Relaxed structures from a DFT study of Fe on Zn's site in MgZn7Se8 (F-43m)

They can include metastable forms and reference structures, such as a clean host or a free molecule. Learned potentials proposed many of the starting structures, and made any amorphous part.

A periodic cell (FeMg4Se32Zn27, net moment 4 μB), relaxed in r2SCAN:
64
Lattice="0 11.4043 0 -11.4043 0 0 0 0 11.4043" pbc="T T T"
Zn -8.551 2.852 0.002
Zn -2.853 8.551 0.001
Se -4.272 1.423 1.42
Se -1.426 4.275 1.421
Se -9.975 7.129 1.425
Se -1.455 9.949 1.449
Se -7.132 9.984 1.416
Se -9.94 1.464 1.459
Se -7.157 4.249 1.452
Se -4.239 7.163 1.461
Zn -5.709 2.841 2.839
Zn -5.709 8.558 2.841
Zn -0.007 8.553 2.846
Zn -2.851 11.395 2.846
Zn -8.555 -0.001 2.851
Zn -0.001 2.848 2.851
Zn -8.551 5.698 2.851
Zn -2.858 5.691 2.853
Se -7.163 1.46 4.239
Se -9.944 4.243 4.239
Se -1.461 7.16 4.236
Se -4.243 9.944 4.237
Se -1.424 1.422 4.269
Se -4.278 4.246 4.274
Se -7.13 7.151 4.272
Se -9.982 9.981 4.269
Mg -5.697 0.005 5.697
Zn -8.558 2.845 5.703
Zn -2.844 2.841 5.705
Mg -11.399 5.708 5.697
Fe -5.691 5.711 5.69
Zn -8.562 8.559 5.703
Zn -2.847 8.557 5.699
Zn -0.002 11.403 5.701
Se -9.978 1.425 7.128
Se -7.118 4.262 7.113
Se -4.273 7.152 7.127
Se -1.423 9.982 7.127
Se -4.241 1.462 7.162
Se -1.453 4.247 7.154
Se -9.941 7.162 7.162
Se -7.159 9.95 7.152
Zn -0.005 2.848 8.549
Zn -8.549 5.689 8.542
Zn -2.858 5.692 8.543
Zn -8.554 11.397 8.549
Zn -5.712 2.844 8.552
Zn -0.005 8.546 8.551
Zn -5.714 8.555 8.552
Zn -2.859 11.398 8.551
Se -1.461 1.458 9.938
Se -4.245 4.24 9.939
Se -7.165 7.157 9.938
Se -9.946 9.943 9.938
Se -7.132 1.424 9.975
Se -9.974 4.274 9.97
Se -1.433 7.125 9.97
Se -4.277 9.977 9.976
Mg -11.398 0.006 11.399
Zn -2.855 2.847 11.397
Mg -5.696 5.708 11.399
Zn -0.001 5.7 11.399
Zn -8.556 8.549 11.397
Zn -5.704 11.403 11.399

A periodic cell (FeMg4Se32Zn27, charge +2), relaxed in r2SCAN:
64
Lattice="0 11.4043 0 -11.4043 0 0 0 0 11.4043" pbc="T T T"
Zn -2.851 2.826 0.012
Zn -8.581 8.563 0.008
Zn -2.852 8.565 0.011
Se -4.287 1.429 1.436
Se -7.164 4.242 1.446
Se -1.451 4.276 1.437
Se -9.98 7.126 1.439
Se -7.134 9.96 1.441
Se -1.461 9.955 1.449
Se -9.95 1.464 1.46
Se -4.247 7.157 1.451
Zn -5.757 2.824 2.827
Zn -0.024 2.834 2.839
Zn -8.585 5.646 2.825
Zn -2.842 5.747 2.834
Zn -5.652 8.569 2.833
Zn -0.021 8.564 2.836
Zn -8.581 11.392 2.839
Zn -2.854 11.393 2.838
Se -7.171 1.45 4.234
Se -9.963 4.24 4.235
Se -1.463 7.162 4.241
Se -4.247 9.95 4.247
Se -1.449 1.429 4.272
Se -9.979 9.961 4.276
Se -4.378 4.362 4.377
Se -7.044 7.034 4.368
Zn -8.576 2.837 5.647
Mg -5.704 0.004 5.697
Fe -5.688 5.726 5.683
Mg -0.004 5.707 5.697
Zn -2.846 8.566 5.658
Zn -0.011 11.403 5.715
Zn -2.83 2.819 5.758
Zn -8.585 8.576 5.757
Se -7.008 4.396 7.005
Se -4.379 7.031 7.046
Se -9.965 1.448 7.122
Se -1.452 9.964 7.125
Se -4.24 1.444 7.164
Se -1.452 4.243 7.16
Se -9.964 7.168 7.163
Se -7.163 9.956 7.159
Zn -8.577 0.006 8.563
Zn -5.647 2.833 8.569
Zn 0 2.831 8.569
Zn -2.831 5.647 8.583
Zn -8.576 5.756 8.563
Zn -5.763 8.581 8.584
Zn -0.025 8.564 8.568
Zn -2.849 11.388 8.576
Se -1.467 1.458 9.944
Se -9.952 9.944 9.939
Se -7.134 1.448 9.952
Se -4.241 4.24 9.956
Se -9.964 4.279 9.952
Se -1.449 7.13 9.973
Se -7.17 7.167 9.952
Se -4.285 9.964 9.973
Mg -11.402 0.006 11.398
Zn -5.73 -0.001 11.4
Zn -8.576 2.838 11.395
Mg -5.704 5.705 11.399
Zn -0.01 5.685 11.399

A periodic cell (FeMg4Se32Zn27, charge +2, net moment 2 μB), relaxed in r2SCAN:
64
Lattice="0 11.4043 0 -11.4043 0 0 0 0 11.4043" pbc="T T T"
Se -4.274 1.429 1.424
Se -7.163 4.239 1.443
Se -1.43 4.274 1.426
Se -9.977 7.131 1.421
Se -4.231 7.176 1.441
Se -7.128 9.97 1.428
Se -1.45 9.954 1.445
Se -9.944 1.459 1.465
Zn -5.734 2.834 2.833
Zn -0.007 2.842 2.846
Zn -8.571 5.671 2.829
Zn -2.836 5.737 2.826
Zn -5.672 8.563 2.833
Zn -0.005 8.562 2.837
Zn -8.561 11.395 2.845
Zn -2.842 11.4 2.837
Se -7.162 1.457 4.233
Se -9.944 4.243 4.233
Se -1.449 7.173 4.229
Se -4.232 9.955 4.227
Se -1.429 1.43 4.273
Se -4.271 4.308 4.279
Se -7.11 7.112 4.288
Se -9.975 9.974 4.272
Mg -5.694 0.001 5.691
Zn -8.574 2.829 5.68
Zn -2.842 2.834 5.735
Fe -5.69 5.706 5.699
Mg 0.001 5.71 5.692
Zn -8.568 8.565 5.735
Zn -2.836 8.571 5.668
Zn -0.006 11.398 5.715
Se -9.977 1.426 7.128
Se -7.127 4.299 7.099
Se -4.27 7.123 7.095
Se -1.428 9.974 7.125
Se -4.242 1.459 7.163
Se -1.45 4.245 7.16
Se -9.943 7.164 7.16
Se -7.156 9.954 7.159
Zn -5.693 2.835 8.564
Zn -0.007 2.831 8.563
Zn -8.574 5.714 8.571
Zn -2.839 5.672 8.57
Zn -5.734 8.564 8.569
Zn -0.005 8.553 8.553
Zn -8.57 11.396 8.562
Zn -2.851 11.396 8.553
Se -1.468 1.456 9.94
Se -4.241 4.239 9.941
Se -7.162 7.164 9.942
Se -9.946 9.936 9.939
Se -7.134 1.427 9.968
Se -9.98 4.268 9.972
Se -1.424 7.131 9.971
Se -4.273 9.976 9.969
Mg -11.398 0.005 11.396
Zn -8.573 2.83 11.399
Zn -2.85 2.841 11.403
Mg -5.695 5.709 11.401
Zn -0.007 5.683 11.403
Zn -8.562 8.553 11.402
Zn -2.84 8.563 11.4
Zn -5.721 11.398 11.403

A periodic cell (FeMg4Se32Zn27, charge +2, net moment 4 μB), relaxed in r2SCAN with forces of up to 0.15 eV/Å left:
64
Lattice="0 11.4043 0 -11.4043 0 0 0 0 11.4043" pbc="T T T"
Zn -2.846 8.557 -0.001
Se -4.275 1.428 1.424
Se -7.162 4.242 1.443
Se -1.429 4.274 1.422
Se -9.976 7.129 1.423
Se -7.13 9.974 1.422
Se -1.451 9.952 1.444
Se -9.944 1.46 1.461
Se -4.235 7.169 1.45
Zn -5.741 2.824 2.823
Zn -0.012 2.835 2.841
Zn -8.579 5.664 2.822
Zn -2.827 5.733 2.823
Zn -5.67 8.576 2.823
Zn -0.009 8.559 2.831
Zn -8.568 11.391 2.84
Zn -2.843 11.394 2.831
Se -7.165 1.451 4.232
Se -9.952 4.24 4.232
Se -1.449 7.17 4.234
Se -4.233 9.955 4.234
Se -1.432 1.427 4.271
Se -4.284 4.294 4.287
Se -7.11 7.121 4.287
Se -9.977 9.972 4.271
Mg -5.697 0.001 5.694
Zn -8.579 2.825 5.664
Zn -2.829 2.823 5.738
Mg -11.403 5.707 5.694
Fe -5.695 5.709 5.695
Zn -8.581 8.575 5.738
Zn -2.828 8.576 5.667
Zn -0.006 11.397 5.7
Se -9.971 1.432 7.126
Se -7.1 4.304 7.104
Se -4.285 7.119 7.111
Se -1.426 9.978 7.128
Se -4.235 1.452 7.164
Se -1.446 4.246 7.16
Se -9.952 7.169 7.164
Se -7.157 9.957 7.159
Zn -5.667 2.823 8.575
Zn -0.009 2.833 8.558
Zn -8.581 5.737 8.576
Zn -2.826 5.666 8.575
Zn -5.738 8.577 8.576
Zn -0.01 8.555 8.559
Zn -8.57 11.394 8.557
Zn -2.849 11.394 8.559
Se -1.461 1.456 9.941
Se -4.235 4.244 9.948
Se -7.16 7.168 9.949
Se -9.947 9.943 9.941
Se -7.132 1.431 9.966
Se -9.972 4.272 9.966
Se -1.427 7.133 9.975
Se -4.271 9.976 9.975
Mg -11.399 0.005 11.395
Zn -8.571 2.833 11.399
Zn -2.85 2.835 11.4
Mg -5.698 5.706 11.4
Zn -0.007 5.691 11.397
Zn -8.568 8.554 11.4
Zn -5.713 11.397 11.397

A periodic cell (FeMg4Se32Zn27, charge -2, net moment 2 μB), relaxed in r2SCAN:
64
Lattice="0 11.4043 0 -11.4043 0 0 0 0 11.4043" pbc="T T T"
Zn -0.01 5.684 0
Zn -5.719 11.394 -0.001
Se -4.282 1.417 1.415
Se -1.432 4.264 1.425
Se -9.987 7.122 1.415
Se -7.14 9.971 1.425
Se -9.937 1.467 1.452
Se -7.154 4.25 1.452
Se -4.242 7.162 1.46
Se -1.459 9.944 1.452
Zn -0.003 8.545 2.849
Zn -2.858 11.4 2.849
Zn -8.552 -0.001 2.861
Zn -5.671 2.874 2.857
Zn 0 2.851 2.861
Zn -8.529 5.734 2.857
Zn -2.873 5.67 2.871
Zn -5.734 8.531 2.871
Se -7.158 1.468 4.238
Se -9.935 4.246 4.238
Se -1.462 7.162 4.239
Se -4.242 9.941 4.239
Se -1.424 1.418 4.273
Se -4.292 4.287 4.288
Se -7.117 7.112 4.289
Se -9.987 9.98 4.273
Mg -5.699 0.005 5.696
Zn -8.538 2.865 5.733
Zn -2.86 2.876 5.667
Mg -11.399 5.705 5.696
Fe -5.708 5.696 5.704
Zn -8.529 8.543 5.666
Zn -2.873 8.531 5.731
Zn -0.01 11.395 5.709
Se -9.983 1.42 7.123
Se -7.119 4.285 7.12
Se -4.292 7.112 7.112
Se -1.43 9.974 7.135
Se -4.241 1.469 7.153
Se -1.457 4.252 7.151
Se -9.935 7.163 7.153
Se -7.152 9.945 7.15
Zn -8.537 0 8.531
Zn -11.402 2.865 8.531
Zn -5.732 2.864 8.537
Zn -8.541 5.672 8.537
Zn -2.861 5.735 8.526
Zn -5.668 8.542 8.526
Zn -0.001 8.537 8.547
Zn -2.868 11.402 8.547
Se -1.457 1.462 9.934
Se -4.241 4.248 9.932
Se -7.156 7.163 9.932
Se -9.941 9.947 9.934
Se -7.13 1.421 9.976
Se -9.983 4.274 9.976
Se -1.421 7.126 9.981
Se -4.278 9.982 9.982
Mg -11.402 0.002 11.4
Zn -2.867 2.849 11.398
Zn -8.535 2.868 11.394
Mg -5.698 5.706 11.396
Zn -8.554 8.536 11.397
Zn -2.858 8.546 11.4

A periodic cell (FeMg4Se32Zn27, charge -1, net moment 3 μB), relaxed in r2SCAN:
64
Lattice="0 11.4043 0 -11.4043 0 0 0 0 11.4043" pbc="T T T"
Zn -8.542 2.861 0.003
Zn -2.865 8.538 0.008
Se -4.273 1.419 1.417
Se -1.423 4.268 1.415
Se -9.984 7.131 1.416
Se -7.136 9.98 1.415
Se -9.94 1.463 1.456
Se -7.154 4.249 1.459
Se -4.247 7.157 1.465
Se -1.459 9.944 1.451
Zn -8.549 0.002 2.859
Zn -11.401 2.855 2.859
Zn -5.671 2.87 2.865
Zn -8.533 5.733 2.865
Zn -2.87 5.669 2.866
Zn -5.735 8.534 2.866
Zn -0.015 8.538 2.856
Zn -2.865 11.388 2.856
Se -7.159 1.468 4.238
Se -9.936 4.245 4.238
Se -1.469 7.157 4.244
Se -4.247 9.935 4.243
Se -1.425 1.418 4.267
Se -4.282 4.285 4.281
Se -7.119 7.122 4.281
Se -9.985 9.979 4.266
Mg -5.699 0.005 5.695
Zn -8.535 2.868 5.731
Zn -2.868 2.869 5.67
Mg -11.399 5.705 5.695
Fe -5.7 5.704 5.699
Zn -8.535 8.536 5.67
Zn -2.869 8.535 5.733
Zn -0.003 11.4 5.699
Se -9.981 1.422 7.125
Se -7.12 4.284 7.121
Se -4.282 7.123 7.117
Se -1.42 9.984 7.131
Se -4.243 1.468 7.155
Se -1.463 4.251 7.15
Se -9.936 7.16 7.154
Se -7.152 9.941 7.15
Zn -2.866 0.002 8.542
Zn -5.732 2.865 8.535
Zn -0.01 2.861 8.535
Zn -8.539 5.672 8.535
Zn -2.868 5.732 8.532
Zn -11.401 8.538 8.542
Zn -5.672 8.536 8.532
Zn -8.542 11.393 8.535
Se -1.46 1.461 9.934
Se -4.243 4.246 9.932
Se -7.158 7.16 9.932
Se -9.943 9.944 9.935
Se -7.132 1.421 9.976
Se -9.983 4.272 9.976
Se -1.422 7.132 9.98
Se -4.271 9.981 9.98
Mg -11.401 0.003 11.398
Zn -2.865 2.854 11.392
Mg -5.699 5.705 11.396
Zn -0.004 5.697 11.4
Zn -8.55 8.539 11.391
Zn -5.706 11.4 11.4

A periodic cell (FeMg4Se32Zn27, charge +1, net moment 5 μB), relaxed in r2SCAN:
64
Lattice="0 11.4043 0 -11.4043 0 0 0 0 11.4043" pbc="T T T"
Zn -8.571 8.556 0.001
Se -4.274 1.427 1.425
Se -7.159 4.242 1.443
Se -1.428 4.274 1.422
Se -9.976 7.126 1.428
Se -4.238 7.166 1.447
Se -1.448 9.949 1.444
Se -7.132 9.974 1.421
Se -9.947 1.457 1.456
Zn -5.737 2.826 2.825
Zn -0.006 2.839 2.841
Zn -8.574 5.665 2.825
Zn -2.827 5.733 2.822
Zn -5.672 8.577 2.823
Zn -0.006 8.557 2.838
Zn -8.57 11.392 2.841
Zn -2.835 11.395 2.831
Se -7.166 1.449 4.234
Se -9.953 4.241 4.236
Se -1.453 7.165 4.237
Se -4.238 9.955 4.233
Se -1.431 1.427 4.269
Se -4.287 4.293 4.287
Se -7.112 7.116 4.288
Se -9.978 9.969 4.271
Mg -5.698 0.002 5.693
Zn -8.578 2.826 5.668
Zn -2.828 2.825 5.736
Mg -11.402 5.707 5.694
Fe -5.699 5.706 5.698
Zn -8.577 8.576 5.738
Zn -2.83 8.577 5.669
Zn -0.002 11.401 5.699
Se -9.974 1.431 7.126
Se -7.104 4.302 7.103
Se -4.288 7.115 7.111
Se -1.427 9.976 7.125
Se -4.24 1.449 7.16
Se -1.448 4.246 7.153
Se -9.954 7.164 7.16
Se -7.158 9.957 7.157
Zn -5.67 2.822 8.577
Zn -0.005 2.84 8.555
Zn -8.581 5.737 8.577
Zn -2.827 5.666 8.573
Zn -5.737 8.578 8.576
Zn -0.008 8.556 8.558
Zn -8.569 11.396 8.558
Zn -2.846 11.396 8.558
Se -1.459 1.456 9.941
Se -4.241 4.242 9.949
Se -9.951 9.943 9.942
Se -7.134 1.429 9.967
Se -9.975 4.272 9.966
Se -1.428 7.129 9.971
Se -7.164 7.166 9.95
Se -4.272 9.973 9.973
Mg -11.4 0.006 11.395
Zn -8.567 2.84 11.401
Zn -2.847 2.839 11.402
Mg -5.699 5.707 11.399
Zn -0.002 5.698 11.399
Zn -2.839 8.559 11.402
Zn -5.707 11.402 11.399

A periodic cell (FeMg4Se32Zn27, atomic moments summing to 3.7 μB), relaxed in r2SCAN:
64
Lattice="0 11.4043 0 -11.4043 0 0 0 0 11.4043" pbc="T T T"
Mg -11.395 0.012 0.004
Zn -0.01 5.695 0.007
Zn -2.844 8.562 0.003
Se -4.28 1.422 1.423
Se -1.461 4.279 1.425
Se -9.981 7.125 1.426
Se -7.129 9.976 1.419
Se -9.917 1.467 1.461
Se -7.146 4.251 1.451
Se -4.245 7.177 1.453
Se -1.452 9.954 1.458
Fe -11.402 2.863 2.841
Zn -5.701 2.853 2.85
Zn -8.534 5.711 2.845
Zn -2.872 5.714 2.853
Zn -5.707 8.556 2.853
Zn -0.005 8.554 2.85
Zn -8.545 11.397 2.858
Zn -2.857 11.397 2.855
Se -7.151 1.459 4.243
Se -9.916 4.244 4.234
Se -1.457 7.16 4.239
Se -4.24 9.939 4.245
Se -1.441 1.434 4.265
Se -4.279 4.279 4.28
Se -7.125 7.137 4.282
Se -9.981 9.98 4.274
Mg -5.695 -0.001 5.703
Zn -0.006 0.009 5.693
Zn -8.546 2.844 5.708
Zn -2.856 2.846 5.708
Mg -11.395 5.699 5.691
Zn -5.703 5.705 5.707
Zn -2.848 8.548 5.704
Zn -8.561 8.555 5.708
Se -9.981 1.428 7.125
Se -7.13 4.283 7.129
Se -4.274 7.132 7.129
Se -1.423 9.986 7.12
Se -4.239 1.457 7.167
Se -1.453 4.244 7.152
Se -9.948 7.162 7.16
Se -7.162 9.949 7.157
Zn -5.707 2.849 8.549
Zn -2.844 5.7 8.544
Zn -0.006 2.852 8.552
Zn -8.565 5.701 8.557
Zn -5.71 8.554 8.552
Zn -0.005 8.553 8.553
Zn -8.561 11.398 8.551
Zn -2.848 11.402 8.559
Se -1.458 1.463 9.946
Se -4.245 4.249 9.93
Se -7.168 7.165 9.94
Se -9.948 9.947 9.944
Se -7.125 1.42 9.97
Se -9.982 4.275 9.981
Se -1.426 7.127 9.979
Se -4.274 9.977 9.975
Zn -2.872 2.849 11.392
Zn -8.535 2.855 11.396
Mg -5.696 5.712 11.394
Zn -8.565 8.549 11.403
Zn -5.703 11.399 11.402

A periodic cell (FeMg4Se32Zn27, charge +2), relaxed in r2SCAN:
64
Lattice="0 11.4043 0 -11.4043 0 0 0 0 11.4043" pbc="T T T"
Se -4.29 1.421 1.42
Se -9.983 7.138 1.427
Se -1.454 9.937 1.446
Se -7.146 9.984 1.421
Se -7.161 4.24 1.463
Se -1.345 4.185 1.517
Se -4.228 7.154 1.459
Se -10.027 1.558 1.568
Fe -11.398 2.871 2.832
Zn -8.533 5.733 2.802
Zn -0.017 8.55 2.848
Zn -2.867 11.378 2.786
Zn -5.695 2.854 2.85
Zn -2.881 5.728 2.909
Zn -5.695 8.557 2.862
Zn -8.531 11.364 2.913
Se -10.026 4.134 4.145
Se -7.159 1.467 4.234
Se -1.312 1.546 4.155
Se -1.462 7.173 4.244
Se -4.221 9.968 4.237
Se -4.289 4.283 4.281
Se -7.143 7.122 4.277
Se -9.981 9.962 4.276
Mg -5.692 0 5.701
Zn -8.53 2.789 5.742
Zn -2.866 2.915 5.727
Zn -5.713 5.723 5.724
Mg -0.028 5.711 5.701
Zn -8.541 8.548 5.732
Zn -2.865 8.563 5.71
Zn -11.349 11.385 5.722
Se -9.982 1.427 7.145
Se -4.22 1.464 7.137
Se -7.145 4.282 7.121
Se -4.277 7.139 7.128
Se -1.425 10.001 7.103
Se -1.454 4.256 7.169
Se -9.95 7.153 7.152
Se -7.15 9.951 7.157
Zn -5.694 2.84 8.547
Zn -0.008 8.558 8.547
Zn -2.867 11.391 8.539
Zn -0.018 2.855 8.557
Zn -8.552 5.726 8.561
Zn -2.862 5.716 8.554
Zn -5.71 8.553 8.554
Zn -8.543 11.375 8.56
Se -1.464 1.456 9.932
Se -7.155 7.163 9.944
Se -7.143 1.426 9.984
Se -4.228 4.242 9.952
Se -9.982 4.276 9.968
Se -1.424 7.118 9.988
Se -9.952 9.956 9.954
Se -4.278 9.979 9.969
Mg -0.03 0.002 11.396
Zn -2.883 2.789 11.376
Zn -8.532 2.902 11.372
Zn -11.356 5.726 11.381
Mg -5.7 5.706 11.401
Zn -8.554 8.546 11.38
Zn -2.862 8.551 11.39
Zn -5.716 11.383 11.385

A periodic cell (FeMg4Se32Zn27, charge +2, atomic moments summing to 2.2 μB), relaxed in r2SCAN with forces of up to 0.11 eV/Å left:
64
Lattice="0 11.4043 0 -11.4043 0 0 0 0 11.4043" pbc="T T T"
Mg -0.007 0.01 0.001
Zn -2.854 8.554 0.005
Se -4.279 1.426 1.421
Se -7.15 4.26 1.442
Se -1.408 4.263 1.435
Se -9.968 7.144 1.412
Se -7.133 9.981 1.423
Se -9.931 1.506 1.48
Se -4.23 7.163 1.463
Se -1.453 9.949 1.453
Zn -5.704 2.867 2.834
Zn -8.535 5.728 2.818
Zn -0.004 8.549 2.837
Zn -2.872 11.378 2.833
Fe -0.001 2.852 2.854
Zn -2.86 5.714 2.885
Zn -5.703 8.549 2.862
Zn -8.546 11.383 2.886
Se -7.153 1.471 4.232
Se -9.928 4.223 4.199
Se -1.453 7.173 4.24
Se -4.239 9.941 4.243
Se -1.426 1.446 4.257
Se -4.279 4.28 4.276
Se -7.134 7.132 4.278
Se -9.985 9.973 4.275
Mg -5.696 0.001 5.7
Zn -8.543 2.817 5.728
Zn -2.872 2.868 5.73
Zn -5.712 5.706 5.71
Mg -0.006 5.7 5.694
Zn -2.865 8.543 5.709
Zn -8.557 8.551 5.719
Zn -11.399 11.378 5.73
Se -9.983 1.427 7.135
Se -7.13 4.281 7.126
Se -4.28 7.126 7.131
Se -1.437 9.976 7.128
Se -4.24 1.458 7.166
Se -1.454 4.249 7.158
Se -9.951 7.165 7.154
Se -7.161 9.952 7.154
Zn -8.551 5.726 8.544
Zn -5.713 8.556 8.55
Zn -5.703 2.839 8.557
Zn -0.006 2.864 8.557
Zn -2.856 5.698 8.552
Zn -0.013 8.547 8.558
Zn -8.556 11.385 8.557
Zn -2.868 11.391 8.56
Se -1.456 1.459 9.93
Se -4.233 4.242 9.941
Se -7.158 7.171 9.937
Se -9.952 9.952 9.943
Se -7.134 1.424 9.976
Se -9.968 4.291 9.959
Se -1.429 7.122 9.985
Se -4.281 9.974 9.982
Zn -2.864 2.817 11.385
Zn -8.536 2.885 11.376
Zn -11.375 5.716 11.387
Mg -5.692 5.715 11.393
Zn -8.553 8.561 11.382
Zn -5.713 11.395 11.402

A periodic cell (FeMg4Se32Zn27, charge +2, atomic moments summing to 3.7 μB), relaxed in r2SCAN with forces of up to 0.14 eV/Å left:
64
Lattice="0 11.4043 0 -11.4043 0 0 0 0 11.4043" pbc="T T T"
Se -4.287 1.426 1.421
Se -1.411 4.271 1.435
Se -9.974 7.145 1.419
Se -7.136 9.982 1.422
Se -9.943 1.49 1.487
Se -7.153 4.254 1.452
Se -4.232 7.168 1.461
Se -1.452 9.947 1.451
Zn -5.711 2.854 2.845
Fe -0.005 2.859 2.847
Zn -8.531 5.734 2.813
Zn -0.016 8.546 2.845
Zn -2.876 11.376 2.812
Zn -2.88 5.726 2.888
Zn -5.703 8.554 2.853
Zn -8.534 11.37 2.893
Se -7.154 1.465 4.241
Se -9.944 4.221 4.216
Se -1.459 7.17 4.244
Se -4.23 9.95 4.242
Se -1.401 1.451 4.256
Se -4.287 4.281 4.278
Se -7.131 7.133 4.279
Se -9.978 9.963 4.277
Mg -5.693 0.001 5.702
Zn -8.533 2.809 5.736
Zn -2.876 2.887 5.729
Zn -5.715 5.707 5.712
Mg -0.008 5.713 5.703
Zn -8.551 8.545 5.724
Zn -2.863 8.545 5.709
Zn -11.372 11.374 5.728
Se -9.978 1.428 7.144
Se -7.134 4.282 7.128
Se -4.279 7.132 7.13
Se -1.429 9.986 7.121
Se -4.229 1.463 7.162
Se -1.451 4.253 7.161
Se -9.945 7.163 7.162
Se -7.155 9.951 7.157
Zn -2.858 5.703 8.545
Zn -5.715 8.551 8.548
Zn -5.703 2.846 8.551
Zn -0.017 2.854 8.555
Zn -8.553 5.718 8.551
Zn -0.004 8.553 8.551
Zn -8.552 11.38 8.555
Zn -2.862 11.393 8.559
Se -1.459 1.46 9.938
Se -4.234 4.245 9.94
Se -7.158 7.166 9.939
Se -9.948 9.95 9.944
Se -7.133 1.426 9.976
Se -9.976 4.283 9.965
Se -1.427 7.13 9.976
Se -4.28 9.976 9.975
Mg -0.008 0 11.394
Zn -2.88 2.813 11.377
Zn -8.531 2.887 11.373
Zn -11.376 5.727 11.375
Mg -5.693 5.712 11.394
Zn -8.553 8.553 11.38
Zn -2.857 8.554 11.398
Zn -5.716 11.387 11.392

A periodic cell (FeMg4Se32Zn27, charge +4), relaxed in r2SCAN:
64
Lattice="0 11.4043 0 -11.4043 0 0 0 0 11.4043" pbc="T T T"
Mg -0.019 0.009 0
Se -4.292 1.427 1.416
Se -9.976 7.146 1.421
Se -1.453 9.938 1.445
Se -7.149 9.995 1.427
Se -1.333 4.181 1.524
Se -7.148 4.252 1.454
Se -4.221 7.158 1.47
Se -10.027 1.578 1.576
Zn -5.7 2.849 2.849
Fe -11.402 2.865 2.832
Zn -8.53 5.73 2.79
Zn -2.887 11.365 2.767
Zn -2.882 5.73 2.916
Zn -5.72 8.536 2.854
Zn -0.028 8.545 2.851
Zn -8.523 11.369 2.922
Se -1.297 1.558 4.149
Se -10.031 4.124 4.124
Se -7.153 1.475 4.229
Se -1.456 7.172 4.244
Se -4.217 9.961 4.227
Se -4.294 4.285 4.275
Se -7.149 7.113 4.28
Se -9.98 9.96 4.268
Mg -5.695 0.005 5.697
Zn -8.524 2.783 5.736
Zn -2.888 2.933 5.741
Zn -5.715 5.714 5.73
Mg -0.016 5.703 5.693
Zn -8.548 8.545 5.732
Zn -2.868 8.544 5.709
Zn -11.328 11.363 5.742
Se -9.979 1.435 7.146
Se -4.216 1.476 7.146
Se -7.149 4.275 7.112
Se -4.28 7.138 7.127
Se -9.948 7.152 7.15
Se -7.159 9.959 7.147
Se -1.419 9.997 7.107
Se -1.452 4.26 7.168
Zn -5.71 8.568 8.539
Zn -5.718 2.849 8.566
Zn -0.03 2.848 8.559
Zn -8.542 5.728 8.561
Zn -2.876 5.709 8.552
Zn -11.398 8.532 8.573
Zn -8.547 11.373 8.56
Zn -2.867 11.393 8.557
Se -1.458 1.458 9.934
Se -7.15 7.178 9.932
Se -7.149 1.424 9.993
Se -4.221 4.232 9.951
Se -9.977 4.281 9.961
Se -1.435 7.113 9.994
Se -9.948 9.96 9.955
Se -4.279 9.98 9.97
Zn -2.88 2.786 11.376
Zn -8.526 2.912 11.376
Zn -11.356 5.725 11.38
Mg -5.692 5.715 11.39
Zn -8.545 8.545 11.378
Zn -2.875 8.555 11.397
Zn -5.715 11.376 11.389

A periodic cell (FeMg4Se32Zn27, charge +4, atomic moments summing to 3.7 μB), relaxed in r2SCAN with forces of up to 0.12 eV/Å left:
64
Lattice="0 11.4043 0 -11.4043 0 0 0 0 11.4043" pbc="T T T"
Zn -2.86 8.555 0.001
Se -4.283 1.426 1.417
Se -1.408 4.274 1.431
Se -9.974 7.145 1.422
Se -1.452 9.948 1.448
Se -7.137 9.979 1.421
Se -9.94 1.496 1.487
Se -7.148 4.253 1.453
Se -4.227 7.175 1.466
Zn -5.712 2.848 2.845
Fe -0.004 2.859 2.841
Zn -8.534 5.729 2.814
Zn -0.026 8.548 2.846
Zn -2.875 11.377 2.815
Zn -2.878 5.727 2.89
Zn -5.708 8.551 2.857
Zn -8.534 11.374 2.893
Se -7.153 1.467 4.238
Se -9.943 4.214 4.205
Se -1.456 7.174 4.244
Se -4.225 9.948 4.236
Se -1.401 1.449 4.256
Se -4.283 4.284 4.276
Se -7.131 7.134 4.277
Se -9.974 9.967 4.274
Mg -5.695 0.001 5.703
Zn -8.533 2.811 5.734
Zn -2.875 2.885 5.732
Zn -5.724 5.701 5.715
Mg -0.001 5.712 5.702
Zn -8.559 8.543 5.727
Zn -2.866 8.542 5.707
Zn -11.378 11.373 5.731
Se -9.972 1.429 7.142
Se -7.134 4.282 7.128
Se -4.278 7.133 7.129
Se -1.427 9.986 7.12
Se -4.224 1.468 7.162
Se -1.449 4.257 7.161
Se -9.941 7.168 7.164
Se -7.157 9.951 7.157
Zn -2.861 5.699 8.549
Zn -5.704 2.849 8.552
Zn -0.026 2.848 8.555
Zn -8.554 5.72 8.552
Zn -0.002 8.55 8.553
Zn -5.721 8.55 8.552
Zn -8.557 11.377 8.562
Zn -2.864 11.394 8.559
Se -1.46 1.46 9.933
Se -4.229 4.243 9.936
Se -7.157 7.171 9.94
Se -9.942 9.945 9.941
Se -7.129 1.429 9.976
Se -9.971 4.284 9.96
Se -1.427 7.133 9.976
Se -4.278 9.977 9.975
Mg -0.003 0.001 11.393
Zn -2.878 2.815 11.377
Zn -8.533 2.886 11.374
Zn -11.381 5.726 11.373
Mg -5.691 5.712 11.396
Zn -8.561 8.546 11.384
Zn -5.723 11.385 11.399
